second transition state in the aqueous oxidation of the In-As bond of In(OH)2(H2O)-AsH2 (a cluster model of InAs) by H2O2 with H3O⁺, 3 further explicit waters, etchant at 1 mol/L, its parts already together, multistep oxidation; at this point: In-O forms by ωB97M-V/SMD//B3LYP-D4 -> Wiberg bond index of the In–As bond to the leaving group 0.60, central In atomic charge (IAO) 1.44 e, net atomic charge of the leaving As from IAO population analysis 0.80 e, Wiberg bond index of the forming In–O bond 0.10